Relaxed structures from a DFT study of a Si vacancy near the interface of HfO2/SiO2 on Si(110)

They can include metastable forms and reference structures, such as a clean host or a free molecule. Learned potentials proposed many of the starting structures, and made any amorphous part.

A periodic cell (H4Hf34O130Si121, charge -1, net moment 1 μB), relaxed in r2SCAN:
289
Lattice="10.8885 0 0 0 11.549 0 -0.6497 0.8591 35.8661" pbc="T T T"
Si 2.314 5.86 0.225
Si 7.94 6.01 0.317
Si 6.618 7.981 0.317
Si 2.473 9.872 0.296
Si 6.679 3.968 0.383
Si 1.095 7.92 0.362
Si 7.815 10.045 0.377
Si 2.504 2.143 0.507
Si 1.149 0.228 0.616
Si 6.407 0.385 0.562
Si 8.021 2.049 0.551
Si 1.014 3.945 0.58
Si 3.828 5.964 2.138
Si 5.205 7.913 2.244
Si 5.256 4.067 2.306
Si 9.235 5.985 2.328
Si 10.623 7.928 2.327
Si 3.787 9.809 2.29
Si 9.228 9.867 2.316
Si 5.084 0.214 2.446
Si 3.822 2.182 2.44
Si 10.679 0.176 2.52
Si 9.333 2.095 2.466
Si 10.593 4.054 2.491
Si 2.474 5.989 4.168
Si 6.502 7.901 4.234
Si 6.515 0.188 4.312
Si 7.876 2.112 4.312
Si 6.541 4.066 4.271
Si 7.891 5.996 4.272
Si 1.079 7.903 4.266
Si 2.46 9.806 4.28
Si 7.884 9.819 4.265
Si 1.122 0.187 4.419
Si 2.43 2.155 4.355
Si 1.089 4.088 4.365
Si 5.146 0.201 6.232
Si 9.25 2.112 6.237
Si 5.147 4.057 6.174
Si 3.78 5.984 6.156
Si 9.242 5.997 6.209
Si 5.148 7.898 6.172
Si 10.621 7.905 6.208
Si 3.787 9.82 6.247
Si 9.239 9.821 6.202
Si 10.62 0.187 6.321
Si 3.785 2.124 6.287
Si 10.593 4.06 6.28
Si 6.542 4.06 8.058
Si 2.419 5.963 8.122
Si 7.879 5.991 8.129
Si 1.07 7.912 8.149
Si 6.466 7.902 8.112
Si 7.836 9.815 8.103
Si 6.499 0.207 8.153
Si 2.408 2.097 8.235
Si 7.889 2.129 8.162
Si 1.074 4.032 8.203
Si 2.414 9.846 8.202
Si 1.013 11.735 8.316
Si 5.193 4.028 9.957
Si 9.308 5.936 10.013
Si 5.034 7.921 10.007
Si 10.554 7.933 10.047
Si 9.138 9.835 10.046
Si 9.254 2.098 10.092
Si 3.783 5.936 10.058
Si 5.117 11.75 10.074
Si 3.789 2.139 10.156
Si 10.654 4.011 10.162
Si 3.673 9.889 10.222
Si 10.525 11.705 10.299
Si 6.638 3.956 11.81
Si 6.541 7.788 11.76
Si 7.915 5.912 11.866
Si 1.078 7.935 11.929
Si 7.938 2.028 12.033
Si 2.437 6.084 12.024
Si 7.748 9.775 11.957
Si 6.429 11.782 12.003
Si 1.067 4.149 12.181
Si 2.931 2.719 12.314
Si 2.344 9.867 12.297
O 1.409 11.15 12.846
Si 10.632 11.469 12.759
Si 4.883 3.947 13.267
Si 9.366 9.618 13.648
Si 5.392 7.889 13.73
Si 4.896 0.377 13.82
Si 9.155 5.861 13.843
Si 3.955 5.992 13.846
Si 10.637 7.682 13.797
Si 9.369 1.73 13.933
Si 4.094 9.755 13.87
Si 10.455 3.912 14.082
Si 2.826 1.498 14.295
O 5.239 3.54 14.867
O 6.49 8.279 14.906
H 5.654 0.692 15.036
H 8.219 6.014 14.994
O 0.612 7.79 15.242
O 8.818 9.492 15.232
O 8.447 1.276 15.276
O 3.432 5.388 15.331
O 2.894 2.713 15.461
O 3.959 9.495 15.512
O 0.251 4.159 15.594
O 0.853 10.369 15.643
Si 3.954 3.9 15.825
Si 7.345 9.238 15.881
Si 1.66 11.776 15.921
O 6.856 10.773 16.125
Si 0.852 8.91 16.371
Si 7.736 0.534 16.549
O 0.672 1.115 16.846
Si 3.445 9.868 16.967
O 2.867 11.379 16.968
Si -0.021 4.431 17.142
O 2.244 8.787 17.216
O 7.272 8.486 17.305
O 6.704 1.455 17.448
O 4.217 3.895 17.409
O 9.578 5.395 17.383
O -0.266 8.781 17.549
O 8.885 11.602 17.598
O 1.249 5.14 17.873
O 10.521 3.095 17.988
O 4.555 9.82 18.144
Si 0.606 1.844 18.269
O 7.167 5.904 18.595
Si 8.761 5.79 18.695
Si 6.607 1.812 19.037
O 2.024 2.288 18.952
Si 10.532 8.201 19.043
O 9.103 7.38 19.074
Hf 6.922 7.938 19.123
O 7.404 3.169 19.319
Hf 3.708 3.722 19.294
Si 1.378 5.661 19.428
O 0.022 0.926 19.522
O 0.776 7.172 19.519
Hf 9.189 11.145 19.462
O 5.091 2.065 19.685
O 4.849 7.867 19.693
Si 4.276 9.431 19.698
O 2.953 5.628 19.756
O 7.763 9.624 19.846
O 7.319 0.607 19.919
O 10.418 9.476 20.038
O 9.049 5.032 20.094
O 2.778 9.76 20.148
O 0.636 4.638 20.42
O 5.086 4.752 20.5
Hf 7.073 4.541 20.705
O 5.279 10.094 20.776
Hf 1.692 1.418 21.01
O 6.778 6.7 20.99
O 3.048 2.941 21.087
Hf 4.567 6.612 21.408
O 9.094 11.315 21.515
Hf 6.982 10.759 21.571
O 3.257 12.009 21.739
Hf 4.663 2.104 21.919
Hf 10.175 4.749 21.907
O 6.466 3.05 22.039
O 3.153 7.941 22.026
O 0.791 11.178 21.974
O 9.64 7.37 22.069
Hf 2.546 9.981 22.144
Hf 10.058 9.405 22.207
O 8.132 5.017 22.537
O 7.885 9.182 22.541
O 9.538 2.91 22.638
O 5.731 12.016 22.595
O 1.094 2.127 22.773
O 3.471 5.56 22.804
Hf 7.8 7.109 22.788
O 0.616 5.528 23.039
O 1.002 8.762 22.95
O 5.68 7.397 23.091
Hf 10.195 0.884 23.181
Hf 1.863 6.975 23.47
O 3.822 2.863 23.686
Hf 7.668 2.939 23.721
O 3.853 10.023 23.748
O 8.309 1.013 23.869
O 9.833 10.491 23.862
O 6.04 4.686 24.429
Hf 4.075 4.787 24.52
Hf 5.038 11.696 24.549
Hf 4.952 8.495 24.605
O 6.363 10.139 24.585
Hf 1.951 2.273 24.706
O 8.39 6.755 24.749
O 6.119 1.885 24.778
O 3.397 7.139 24.847
O 0.233 1.14 24.981
O 3.183 0.764 25.238
O 2.132 4.25 25.256
O 0.732 6.807 25.384
Hf 8.342 10.542 25.39
O 8.021 3.532 25.636
Hf 7.203 5.455 26.002
O 5.917 7.086 25.994
O 9.8 9.245 26.009
Hf 9.846 7.356 26.131
O 8.907 12.039 26.474
O 3.935 5.4 26.634
O 4.561 9.241 26.577
O 5.323 11.803 26.617
Hf 6.506 2.345 26.721
Hf 1.798 5.652 26.792
O 1.632 2.038 26.869
O 7.413 9.805 27.038
Hf -0.065 12.066 27.035
O 4.445 2.56 27.168
O 8.621 6.141 27.327
Hf 3.293 0.791 27.393
O 6.275 4.276 27.383
Hf 4.485 7.339 27.435
O 1.765 10.835 27.368
O 0.181 4.675 27.572
O 2.469 7.534 27.61
Hf 5.779 10.201 27.904
O -0.119 7.434 28.012
Hf 1.137 9.041 28.271
Hf 4.447 4.168 28.412
O 6.822 1.665 28.522
O -0.404 1.756 28.468
O 2.504 4.532 28.464
O -0.479 10.465 28.487
Hf 1.063 3.041 28.696
O 5.362 8.506 28.926
Hf 9.79 5.671 28.988
O 4.932 6.056 29.004
O 4.323 11.429 29
O 2.643 1.807 29.254
O 8.022 11.286 29.622
O 8.262 4.616 29.72
Si 9.495 10.636 29.827
Si 7.304 1.155 29.965
O 0.207 4.323 30.138
O 1.721 8.967 30.092
O 4.672 3.273 30.317
O 9.185 9.164 30.32
Hf 4.097 1.117 30.595
O 8.338 2.183 30.634
Hf 5.346 7.21 30.624
O 9.741 6.739 30.655
O 6.027 0.898 30.916
O -0.528 11.485 30.888
O 7.214 7.518 31.024
Si 8.159 3.738 31.069
Si 8.771 7.895 31.208
O 3.969 8.378 31.367
Si 2.376 8.48 31.513
O 0.392 2.301 31.667
Si 0.038 3.889 31.716
Si 5.165 4.031 31.723
O 4.809 5.582 31.688
O 6.768 3.888 31.87
O 1.757 7.044 31.935
O 9.372 4.09 32.106
O 3.256 11.783 32.139
Si -0.276 0.89 32.156
O 1.074 4.662 32.681
O 1.995 9.509 32.686
O 4.382 3.111 32.831
O 8.956 8.337 32.753
O 9.229 1.109 32.961
O 0.81 11.763 33.123
Si 1.231 6.203 33.207
Si 2.245 11.031 33.168
O -0.252 6.616 33.669
Si 9.519 7.685 34.104
Si 8.89 1.148 34.539
Si 4.284 3.071 34.47
O 2.197 6.423 34.508
O 2.686 10.957 34.738
O 8.346 6.917 34.907
O 8.091 11.333 34.926
O 4.958 1.699 35.024
O 8.071 2.492 34.95
O 2.74 3.084 34.959
O 5.05 4.423 34.96
H 5.063 8.81 34.992
O 10.205 8.842 35.004
O -0.58 1.238 35.267
H -0.575 4.633 35.3

A periodic cell (H4Hf34O130Si121, charge -2), relaxed in r2SCAN:
289
Lattice="10.8885 0 0 0 11.549 0 -0.6497 0.8591 35.8661" pbc="T T T"
Si 2.476 5.843 0.194
Si 8.096 5.987 0.331
Si 1.247 7.898 0.341
Si 6.799 7.971 0.312
Si 2.616 9.855 0.277
Si 6.833 3.952 0.395
Si 7.997 10.035 0.387
Si 2.671 2.123 0.51
Si 1.309 0.218 0.619
Si 6.581 0.373 0.559
Si 8.184 2.047 0.578
Si 1.19 3.928 0.574
Si 4.01 5.953 2.116
Si 5.391 7.901 2.231
Si 5.436 4.054 2.321
Si 9.426 5.968 2.314
Si 10.817 7.905 2.324
Si 3.967 9.792 2.251
Si 9.421 9.847 2.323
Si 5.271 0.194 2.439
Si 4.013 2.164 2.415
Si -0.028 0.163 2.533
Si 9.521 2.088 2.48
Si 10.788 4.045 2.491
Si 2.695 5.971 4.17
Si 6.711 7.885 4.211
Si 2.662 9.786 4.242
Si 6.729 0.171 4.293
Si 2.637 2.141 4.317
Si 8.083 2.101 4.334
Si 6.759 4.059 4.274
Si 8.104 5.986 4.255
Si 1.285 7.879 4.259
Si 8.094 9.8 4.275
Si 1.333 0.172 4.414
Si 1.303 4.074 4.356
Si 5.383 0.185 6.213
Si 4.043 2.129 6.192
Si 5.415 4.034 6.199
Si 4.032 5.96 6.159
Si 9.459 5.971 6.185
Si -0.053 7.885 6.206
Si 5.39 7.889 6.157
Si 4.029 9.799 6.172
Si 9.452 9.805 6.226
Si -0.055 0.173 6.32
Si 9.47 2.1 6.265
Si -0.071 4.048 6.272
Si 2.69 2.126 8.099
Si 6.784 3.981 8.132
Si 2.653 5.948 8.108
Si 8.07 5.951 8.076
Si 1.305 7.893 8.135
Si 6.749 7.889 8.078
Si 2.677 9.814 8.109
Si 6.74 11.731 8.143
Si 1.346 0.207 8.226
Si 1.29 4.027 8.202
Si 8.132 9.822 8.193
Si 8.187 2.05 8.251
Si 9.457 5.984 9.948
Si 5.393 3.973 10.028
Si 5.355 7.838 9.965
Si -0.118 7.919 10.021
Si 4.042 9.777 10.041
Si 5.334 11.757 10.035
Si 3.926 2.129 10.087
Si -0.122 4.069 10.124
Si 4.013 5.889 10.053
Si 9.585 9.973 10.089
Si 9.642 2.001 10.195
Si 0.432 11.788 10.408
O 1.244 10.632 11.319
Si 2.096 1.936 11.662
Si 8.116 5.948 11.843
Si 6.793 7.866 11.793
Si 2.481 9.685 11.836
Si 6.902 3.95 11.852
Si 1.279 7.702 11.899
Si 6.72 11.753 11.928
Si 2.597 5.822 11.985
Si 8.116 9.825 11.961
Si 8.201 2.018 12.061
Si 1.087 4 12.145
Si 3.616 2.233 13.418
Si 5.281 3.95 13.461
Si 5.074 0.418 13.587
Si 5.364 7.976 13.607
Si 4.018 9.895 13.666
Si 4.1 5.934 13.777
Si 9.329 5.981 13.829
Si -0.082 7.819 13.783
Si -0.02 11.757 13.838
Si 9.532 9.78 13.873
Si 9.274 1.842 14.209
Si 10.484 3.957 14.158
H 5.626 0.72 14.918
H 8.318 6.178 14.911
O 6.314 8.34 14.906
O 3.078 2.712 14.973
O 5.483 3.716 15.138
O 0.802 7.845 15.215
O 3.478 5.397 15.255
O 8.74 9.28 15.281
O 3.895 9.572 15.311
O 8.149 1.583 15.45
Si 3.955 3.887 15.736
O 0.293 4.232 15.689
Si 7.239 9.235 15.859
O 6.826 10.799 16.043
Si 0.886 11.51 15.963
O 2.476 11.349 16.428
Si 7.538 0.608 16.587
Si 0.833 8.637 16.606
O 0.224 10.129 16.577
Si 3.303 9.994 16.729
O 0.446 1.157 16.956
Si -0.136 4.49 17.201
O 2.342 8.756 17.181
O 3.887 3.787 17.349
O 7.091 8.525 17.312
O 9.398 5.385 17.361
O 6.424 1.383 17.518
O 8.694 11.675 17.642
O -0.036 7.901 17.733
O 1.048 5.226 18.048
O 4.319 10.138 18.012
O 10.391 3.17 18.065
Si 0.438 1.895 18.344
O 7.01 5.886 18.613
Si 8.603 5.763 18.685
O 1.892 2.28 18.994
Si 6.451 1.802 19.076
Hf 6.793 7.955 19.114
O 8.919 7.34 19.159
O 7.236 3.175 19.307
Hf 3.578 3.693 19.273
Si 10.435 7.977 19.26
Si 4.127 9.583 19.537
Hf 9.089 11.143 19.455
O -0.146 0.995 19.613
Si 1.201 5.534 19.643
O 4.705 8.002 19.569
O 4.94 2.061 19.73
O 7.657 9.633 19.846
O 2.794 5.606 19.87
O 7.223 0.644 19.964
O 10.328 9.429 19.975
O 8.944 4.996 20.079
O 0.496 6.945 20.071
O 2.643 9.831 20.105
O 4.965 4.781 20.41
O 0.543 4.34 20.515
O 5.146 10.227 20.626
Hf 6.931 4.566 20.681
Hf 1.545 1.493 21.041
O 6.593 6.73 20.979
O 2.941 2.977 21.107
Hf 4.385 6.645 21.299
Hf 6.838 10.771 21.523
O 8.975 11.299 21.514
O 3.11 12.05 21.768
Hf 4.53 2.11 21.93
Hf 10.029 4.696 21.913
O 6.322 3.081 22.033
O 3.009 7.974 21.971
O 0.66 11.221 21.983
O 9.46 7.447 22.079
Hf 2.417 10.014 22.098
Hf 9.909 9.437 22.204
O 7.996 5.041 22.512
O 7.709 9.22 22.552
O 5.612 12.017 22.601
O 9.391 2.898 22.665
O 3.363 5.593 22.75
O 0.96 2.179 22.818
Hf 7.635 7.138 22.781
O 0.874 8.794 22.923
O 0.46 5.573 22.992
O 5.523 7.43 23.07
Hf 10.082 0.89 23.207
Hf 1.731 7.001 23.416
O 3.706 2.904 23.694
Hf 7.522 2.938 23.715
O 3.737 10.032 23.719
O 8.191 1.01 23.899
O 9.717 10.499 23.872
O 5.934 4.707 24.426
Hf 3.967 4.846 24.483
Hf 4.934 11.692 24.542
Hf 4.819 8.506 24.585
O 6.236 10.136 24.627
Hf 1.864 2.3 24.712
O 8.279 6.769 24.734
O 5.998 1.9 24.777
O 3.271 7.129 24.809
O 0.149 1.139 24.994
O 3.095 0.782 25.238
O 2.038 4.285 25.24
O 0.635 6.827 25.355
Hf 8.232 10.566 25.393
O 7.915 3.545 25.618
Hf 7.11 5.471 25.988
O 5.819 7.103 25.979
O 9.682 9.255 25.999
Hf 9.751 7.371 26.101
O 8.836 12.047 26.484
O 3.859 5.421 26.624
O 4.45 9.245 26.588
O 5.234 11.823 26.616
Hf 6.418 2.362 26.717
Hf 1.718 5.682 26.767
O 1.564 2.06 26.868
Hf -0.14 12.075 27.035
O 7.334 9.842 27.061
O 4.376 2.575 27.182
O 8.545 6.155 27.31
Hf 3.224 0.81 27.389
O 6.198 4.295 27.386
Hf 4.421 7.343 27.443
O 1.709 10.847 27.362
O 0.113 4.684 27.55
O 2.406 7.547 27.592
Hf 5.679 10.208 27.889
O -0.177 7.45 27.977
Hf 1.092 9.051 28.256
Hf 4.368 4.191 28.411
O 2.43 4.564 28.45
O 6.813 1.68 28.502
O -0.459 1.768 28.472
O 10.366 10.465 28.479
Hf 1.01 3.054 28.692
O 5.332 8.504 28.919
Hf 9.75 5.699 28.958
O 4.871 6.069 29.017
O 4.271 11.45 28.997
O 2.61 1.847 29.249
O 8.03 11.316 29.642
O 8.246 4.63 29.71
Si 9.491 10.656 29.84
Si 7.303 1.182 29.947
O 0.186 4.373 30.111
O 1.721 8.971 30.064
O 4.66 3.311 30.316
O 9.186 9.194 30.358
Hf 4.093 1.155 30.575
O 8.337 2.202 30.629
O 9.724 6.758 30.634
Hf 5.346 7.227 30.625
O 6.019 0.931 30.889
O -0.49 11.497 30.873
Si 8.174 3.757 31.062
O 7.21 7.555 31.051
Si 8.775 7.911 31.225
O 3.986 8.418 31.353
Si 2.39 8.495 31.482
O 0.429 2.328 31.583
Si 0.061 3.916 31.682
Si 5.187 4.055 31.719
O 4.818 5.604 31.701
O 6.789 3.925 31.863
O 1.813 7.039 31.891
Si -0.21 0.919 32.121
O 9.398 4.101 32.093
O 3.31 11.768 32.103
O 1.132 4.654 32.636
O 1.99 9.519 32.653
O 4.461 3.106 32.836
O 9.009 8.325 32.771
O 9.326 1.155 32.963
Si 2.297 11.032 33.137
O 0.891 11.813 33.084
Si 1.321 6.191 33.173
O -0.155 6.611 33.639
Si 9.625 7.674 34.101
Si 4.431 3.052 34.476
O 2.312 6.402 34.454
Si 9.042 1.162 34.553
O 2.778 10.948 34.688
O 8.48 6.875 34.906
O 8.262 11.334 34.929
O 5.128 1.685 35.016
O 8.232 2.506 34.972
O 2.886 3.054 34.952
O 5.201 4.401 34.969
O -0.555 8.82 34.998
H 5.256 8.805 34.978
O -0.421 1.243 35.267
H -0.397 4.612 35.292

A periodic cell (H4Hf34O130Si121, charge +1, net moment 1 μB), relaxed in r2SCAN:
289
Lattice="10.8885 0 0 0 11.549 0 -0.6497 0.8591 35.8661" pbc="T T T"
Si 2.439 5.787 0.205
Si 8.071 5.932 0.346
Si 6.764 7.908 0.336
Si 2.592 9.8 0.286
Si 6.811 3.896 0.417
Si 1.217 7.846 0.352
Si 7.95 9.979 0.384
Si 2.63 2.068 0.537
Si 6.539 0.321 0.557
Si 8.155 1.984 0.592
Si 1.151 3.875 0.6
Si 1.283 0.15 0.663
Si 3.975 5.88 2.132
Si 5.396 3.98 2.337
Si 9.391 5.898 2.346
Si 5.354 7.829 2.257
Si 10.778 7.838 2.337
Si 3.932 9.722 2.277
Si 9.386 9.783 2.326
Si 5.225 0.128 2.439
Si 9.495 2.014 2.494
Si 3.966 2.093 2.466
Si 10.755 3.973 2.529
Si 10.832 0.09 2.596
Si 2.656 5.892 4.176
Si 6.669 7.807 4.239
Si 8.039 2.019 4.326
Si 6.705 3.969 4.29
Si 8.054 5.899 4.287
Si 1.256 7.798 4.259
Si 2.626 9.705 4.274
Si 8.051 9.725 4.271
Si 6.681 11.643 4.285
Si 2.6 2.058 4.393
Si 1.27 3.994 4.399
Si 1.299 11.638 4.497
Si 9.427 2.016 6.249
Si 5.338 3.947 6.206
Si 3.976 5.875 6.167
Si 9.43 5.885 6.208
Si -0.083 7.789 6.193
Si 5.346 7.796 6.191
Si 3.972 9.714 6.22
Si 9.435 9.703 6.204
Si 5.331 11.637 6.203
Si 3.975 2.018 6.306
Si -0.109 3.952 6.318
Si -0.105 11.637 6.417
Si 6.739 3.953 8.09
Si 2.598 5.848 8.113
Si 8.088 5.862 8.128
Si 1.258 7.784 8.124
Si 6.694 7.775 8.121
Si 8.093 9.694 8.13
Si 6.738 11.604 8.073
Si 8.078 1.999 8.165
Si 2.598 9.718 8.167
Si 2.606 1.999 8.27
Si 1.252 3.923 8.266
Si 1.242 11.633 8.427
Si 5.378 3.956 9.975
Si 9.474 5.817 10.037
Si 5.226 7.746 9.979
Si -0.117 7.764 10.023
Si 5.384 11.568 9.958
Si 4.114 1.987 10.079
Si 9.432 1.977 10.116
Si 3.895 5.79 10.077
Si 3.924 9.712 10.104
Si 9.447 9.703 10.079
Si -0.082 3.867 10.238
Si -0.104 11.621 10.507
Si 6.677 7.741 11.77
Si 6.752 11.584 11.844
Si 7.994 2.003 11.946
Si 6.77 3.956 11.854
Si 8.062 5.887 11.877
Si 1.222 7.731 11.931
Si 8.037 9.641 11.924
Si 2.479 9.691 12.004
Si 2.516 5.797 12.063
Si 3.906 1.938 12.405
Si 0.901 3.992 12.446
Si 10.587 11.8 13.131
Si 5.087 3.794 13.393
Si 5.122 11.811 13.445
Si 2.089 2.32 13.68
Si 5.417 7.859 13.681
Si 4.07 9.755 13.732
Si 4.052 5.871 13.823
Si -0.117 7.744 13.83
Si 9.511 9.691 13.755
Si 9.098 6.086 13.944
Si 9.097 1.941 14.014
O 1.23 0.838 14.232
Si 10.2 4.083 14.222
H 5.482 0.899 14.724
O 6.445 8.338 14.868
O 5.15 3.411 15.021
H 8.085 6.391 14.988
O 2.579 2.845 15.16
O 8.764 9.536 15.227
O 8.189 1.446 15.308
O 3.432 5.383 15.294
O 0.759 7.805 15.257
O 3.932 9.524 15.376
O 0.133 4.195 15.658
O 0.572 10.377 15.705
Si 3.754 3.842 15.784
Si 1.325 11.799 15.835
Si 7.267 9.317 15.858
O 6.726 10.852 15.976
Si 0.809 8.92 16.418
O 2.811 11.561 16.408
Si 7.538 0.601 16.56
O 0.548 1.2 16.837
Si 3.409 10.078 16.785
Si -0.162 4.496 17.204
O 2.221 9.041 17.191
O 7.162 8.614 17.29
O 3.844 3.737 17.363
O 9.411 5.43 17.353
O 6.482 1.458 17.464
O -0.299 8.666 17.548
O 8.714 11.647 17.556
O 1.087 5.252 17.899
O 10.398 3.147 18.024
O 4.395 10.151 18.059
Si 0.474 1.891 18.301
O 7.028 5.989 18.538
Si 8.612 5.847 18.675
O 1.895 2.289 18.971
Si 6.455 1.862 19.051
O 8.985 7.425 19.064
Hf 6.8 8.007 19.117
Si 10.421 8.217 19.085
O 7.243 3.236 19.265
Hf 3.578 3.749 19.326
O -0.119 0.941 19.5
Si 1.256 5.714 19.472
Hf 9.042 11.2 19.453
O 0.663 7.221 19.625
O 4.732 8.038 19.566
Si 4.168 9.613 19.605
O 4.95 2.11 19.699
O 2.838 5.683 19.749
O 7.651 9.685 19.828
O 7.209 0.682 19.92
O 10.3 9.54 20.001
O 8.918 5.073 20.057
O 2.677 9.893 20.113
O 0.518 4.651 20.417
O 4.976 4.827 20.434
Hf 6.945 4.593 20.686
O 5.183 10.237 20.693
O 6.647 6.78 20.941
Hf 1.575 1.442 21.037
O 2.931 2.991 21.088
Hf 4.441 6.699 21.35
O 8.981 11.367 21.496
Hf 6.876 10.819 21.578
O 3.151 12.066 21.776
Hf 10.052 4.821 21.901
Hf 4.547 2.154 21.953
O 6.349 3.109 22.012
O 9.528 7.416 22.038
O 3.035 8.007 21.961
O 0.683 11.223 21.96
Hf 2.454 10.028 22.135
Hf 9.956 9.46 22.194
O 8.004 5.084 22.502
O 7.781 9.229 22.507
O 9.44 2.986 22.635
O 5.637 12.07 22.602
O 0.996 2.173 22.784
O 3.405 5.626 22.75
Hf 7.687 7.165 22.778
O 0.903 8.81 22.935
O 0.525 5.582 23.007
O 5.572 7.464 23.05
Hf 10.096 0.944 23.207
Hf 1.769 7.022 23.449
O 3.732 2.935 23.68
Hf 7.559 3.002 23.709
O 3.773 10.051 23.735
O 9.725 10.538 23.843
O 8.216 1.084 23.862
O 5.969 4.734 24.416
Hf 4.003 4.88 24.504
Hf 4.877 8.533 24.608
O 6.296 10.164 24.58
Hf 4.978 11.73 24.561
Hf 1.887 2.32 24.717
O 8.319 6.814 24.726
O 6.028 1.939 24.776
O 3.331 7.149 24.803
O 0.167 1.174 24.986
O 3.133 0.812 25.233
O 2.073 4.301 25.248
O 0.678 6.844 25.36
Hf 8.277 10.556 25.415
O 7.956 3.579 25.614
Hf 7.147 5.493 25.997
O 5.85 7.119 25.975
O 9.763 9.286 25.998
Hf 9.796 7.395 26.113
O 8.858 12.059 26.474
O 3.886 5.437 26.63
O 4.502 9.264 26.587
O 5.289 11.829 26.617
Hf 6.46 2.38 26.722
Hf 1.743 5.689 26.794
O 1.589 2.064 26.865
O 7.366 9.805 27.047
Hf -0.111 12.076 27.039
O 4.413 2.579 27.191
O 8.58 6.173 27.309
Hf 3.254 0.818 27.395
O 6.225 4.314 27.377
O 1.732 10.858 27.367
Hf 4.451 7.357 27.451
O 0.138 4.685 27.563
O 2.44 7.561 27.597
Hf 5.728 10.216 27.907
O -0.137 7.446 27.98
Hf 1.116 9.06 28.27
Hf 4.4 4.193 28.421
O 6.84 1.706 28.513
O -0.431 1.76 28.477
O 2.461 4.561 28.456
O -0.503 10.464 28.495
Hf 1.033 3.055 28.694
O 5.35 8.519 28.932
Hf 9.764 5.691 28.968
O 4.896 6.075 29.02
O 4.296 11.449 28.994
O 2.628 1.838 29.249
O 8.04 11.317 29.628
O 8.26 4.624 29.721
Si 9.499 10.651 29.851
Si 7.318 1.184 29.954
O 0.198 4.355 30.125
O 1.723 8.964 30.086
O 4.663 3.301 30.329
O 9.175 9.197 30.383
Hf 4.102 1.142 30.582
O 9.743 6.758 30.637
Hf 5.352 7.223 30.637
O 8.351 2.194 30.656
O 6.029 0.925 30.89
O -0.489 11.484 30.899
Si 8.178 3.752 31.076
O 7.218 7.532 31.06
Si 8.779 7.898 31.229
O 3.986 8.405 31.373
Si 2.391 8.489 31.502
O 0.428 2.313 31.619
Si 0.061 3.9 31.694
Si 5.188 4.049 31.728
O 4.819 5.597 31.713
O 6.789 3.913 31.878
O 1.804 7.04 31.932
Si -0.206 0.902 32.145
O 9.401 4.1 32.109
O 3.314 11.773 32.134
O 1.132 4.636 32.656
O 1.994 9.515 32.677
O 9.004 8.283 32.789
O 4.448 3.106 32.855
O 9.33 1.124 32.998
O 0.889 11.808 33.129
Si 1.316 6.167 33.191
Si 2.299 11.027 33.153
O -0.153 6.575 33.7
Si 9.605 7.631 34.117
Si 4.405 3.022 34.484
O 2.303 6.353 34.491
Si 9.007 1.101 34.57
O 2.765 10.922 34.723
O 8.461 6.834 34.938
O 8.202 11.278 34.928
O 5.101 1.649 35.025
O 8.202 2.448 34.997
O 2.872 3.013 35.007
O 5.173 4.363 35.007
H 5.2 8.731 35.02
O -0.599 8.782 35.037
H -0.465 4.553 35.345
O -0.494 1.147 35.364
